Computed values

Q: What does r²SCAN give for the (114) surface of Pt4Cu3Si in I4/mmm?
A: The surface energy is 1.54 J/m².

Task: estimate the evGW0 result for SnAu2O3 in P2_12_12_1.
Answer: calculated band gap 1.47 eV